r2SCAN+U gives Cu2ZnO4 [No. 141] a relative weight of four-phonon processes in the scattering of heat-conducting phonons at room temperature (r2SCAN+U Boltzmann transport) of 7.2 % and a r2SCAN+U isotope effect P = κ_pure/κ_nat − 1 on the lattice thermal conductivity at room temperature of 4.3 %.